TiSnGe4O12 (C2) by LDA (remark: doubtful: it includes the strain energy of another functional's geometry) -> alloy formation enthalpy from the C2/c parent compounds TiGe2O6 and SnGe2O6 -0.194 meV/atom